Calculations on MgRhGe (space group I4/mmm) with r2SCAN yield an absorptive part of the interband relative permittivity at 3 eV of 15 and an absorptive part of the interband relative permittivity at 5 eV of 7.8. Calculations on cubic V-Mn-Ir compound V2MnIr (space group F-43m) with r2SCAN yield an absorptive part of the interband relative permittivity at 0.5 eV of 25, an absorptive part of the interband relative permittivity at 0.75 eV of 54, an absorptive part of the interband relative permittivity at 1 eV of 42, an absorptive part of the interband relative permittivity at 1.25 eV of 31, an absorptive part of the interband relative permittivity at 1.5 eV of 32 and an absorptive part of the interband relative permittivity at 2 eV of 42. With r2SCAN, we obtain for hexagonal Y-Ni-Pt-Ga compound YNiPtGa (space group P63mc) an absorptive part of the interband relative permittivity at 0.5 eV of 89, an absorptive part of the interband relative permittivity at 0.75 eV of 43, an absorptive part of the interband relative permittivity at 1 eV of 23, an absorptive part of the interband relative permittivity at 1.25 eV of 18, an absorptive part of the interband relative permittivity at 1.5 eV of 18 and an absorptive part of the interband relative permittivity at 2 eV of 13. Calculations on tetragonal Ca-Sc-Sn compound CaScSn6 (space group P4/mmm) with r2SCAN yield an absorptive part of the interband relative permittivity at 0.5 eV of 150, an absorptive part of the interband relative permittivity at 0.75 eV of 90, an absorptive part of the interband relative permittivity at 1 eV of 72, an absorptive part of the interband relative permittivity at 1.25 eV of 53, an absorptive part of the interband relative permittivity at 1.5 eV of 41 and an absorptive part of the interband relative permittivity at 2 eV of 26. Calculations on rhombohedral La-Rh-Ir-Au compound La8RhIr3Au3 (space group R-3m) with r2SCAN yield an absorptive part of the interband relative permittivity at 0.5 eV of 69, an absorptive part of the interband relative permittivity at 0.75 eV of 30, an absorptive part of the interband relative permittivity at 1 eV of 25, an absorptive part of the interband relative permittivity at 1.25 eV of 25, an absorptive part of the interband relative permittivity at 1.5 eV of 25 and an absorptive part of the interband relative permittivity at 2 eV of 13. Calculations on RhPt2Zn3 (space group P4/mmm) with r2SCAN yield an absorptive part of the interband relative permittivity at 3 eV of 10 and an absorptive part of the interband relative permittivity at 5 eV of 6.2. With r2SCAN, we obtain for monoclinic LaCuGe3 (lanthanum copper germanide) (space group P2/m) an absorptive part of the interband relative permittivity at 3 eV of 15 and an absorptive part of the interband relative permittivity at 5 eV of 9.0. Calculations on hexagonal Sc-Pt-In-Sn compound Sc3PtIn3Sn2 (space group P-62m) with r2SCAN yield an absorptive part of the interband relative permittivity at 3 eV of 24 and an absorptive part of the interband relative permittivity at 5 eV of 8.7. With r2SCAN, we obtain for orthorhombic DyAsS (space group Pnma) an absorptive part of the interband relative permittivity at 3 eV of 7.1 and an absorptive part of the interband relative permittivity at 5 eV of 9.9. Calculations on hexagonal Ti2PdC (titanium palladium carbide) (space group P63/mmc) with r2SCAN yield an absorptive part of the interband relative permittivity at 3 eV of 19 and an absorptive part of the interband relative permittivity at 5 eV of 13. Calculations on tetragonal Sc-Ti-Au-Ga compound ScTiAu4Ga2 (space group P4/mmm) with r2SCAN yield an absorptive part of the interband relative permittivity at 3 eV of 11 and an absorptive part of the interband relative permittivity at 5 eV of 9.6. Calculations on monoclinic La-Zr-Ir compound La3Zr7Ir4 (space group C2/m) with r2SCAN yield an absorptive part of the interband relative permittivity at 0.5 eV of 88, an absorptive part of the interband relative permittivity at 0.75 eV of 56, an absorptive part of the interband relative permittivity at 1 eV of 44, an absorptive part of the interband relative permittivity at 1.25 eV of 33, an absorptive part of the interband relative permittivity at 1.5 eV of 27 and an absorptive part of the interband relative permittivity at 2 eV of 20. Calculations on Ce6Mg23Si (space group Fm-3m) with r2SCAN yield an absorptive part of the interband relative permittivity at 3 eV of 11 and an absorptive part of the interband relative permittivity at 5 eV of 2.9. With r2SCAN, we obtain for orthorhombic Nb2CoB2 (niobium cobalt boride) (space group Immm) an absorptive part of the interband relative permittivity at 0.5 eV of 90, an absorptive part of the interband relative permittivity at 0.75 eV of 70, an absorptive part of the interband relative permittivity at 1 eV of 48, an absorptive part of the interband relative permittivity at 1.25 eV of 33, an absorptive part of the interband relative permittivity at 1.5 eV of 27 and an absorptive part of the interband relative permittivity at 2 eV of 21. With r2SCAN, we obtain for orthorhombic Ta4NbB6 (tantalum niobium boride) (space group Cmmm) an absorptive part of the interband relative permittivity at 0.5 eV of 69, an absorptive part of the interband relative permittivity at 0.75 eV of 49, an absorptive part of the interband relative permittivity at 1 eV of 34, an absorptive part of the interband relative permittivity at 1.25 eV of 28, an absorptive part of the interband relative permittivity at 1.5 eV of 24 and an absorptive part of the interband relative permittivity at 2 eV of 20. With r2SCAN, we obtain for tetragonal La2Pt4CuSb3 (lanthanum platinum copper antimonide) (space group P-4m2) an absorptive part of the interband relative permittivity at 0.5 eV of 55, an absorptive part of the interband relative permittivity at 0.75 eV of 36, an absorptive part of the interband relative permittivity at 1 eV of 22, an absorptive part of the interband relative permittivity at 1.25 eV of 19, an absorptive part of the interband relative permittivity at 1.5 eV of 16 and an absorptive part of the interband relative permittivity at 2 eV of 16.